Computed values

## NbC in Fm-3m, Cl migration by the interstitial mechanism, at rest Cl takes a site of C and pushes that atom out, at the highest saddle for diffusion in three dimensions, Cl next to 4 C and 3 Nb
DFT (r2SCAN) results
vibrational quantum of Cl for the lower of two modes orthogonal to the reaction coordinate (rigid host): 57 meV
higher Cl vibrational frequency ħω normal to the jump path in a rigid host lattice: 57 meV